Computed values

tetragonal SrIr4Ge4 (P4/mmm, tetragonal) by DFT (r2SCAN) => V/N 20.1 Å3/atom
rhombohedral Ge23WN32 (R-3m, rhombohedral) by DFT (r2SCAN) => V/N 10.0 Å3/atom
monoclinic OsSi2P4 (Cm, monoclinic) by DFT (r2SCAN) => V/N 16.4 Å3/atom
cubic In4SnTe4 (Pa-3, cubic) by r2SCAN+rVV10 => V/N 33.9 Å3/atom
trigonal SrAg2GeS4 (P3_221, trigonal) by HSE06+D3 => V/N 22.6 Å3/atom
cubic NaSrSb (F-43m, cubic) by r2SCAN+rVV10 => V/N 36.6 Å3/atom
monoclinic Si27O52 (C2, monoclinic) by DFT (r2SCAN) => V/N 12.7 Å3/atom
triclinic Mn6VSi11O30 (P-1, triclinic) by r2SCAN+U => V/N 9.9 Å3/atom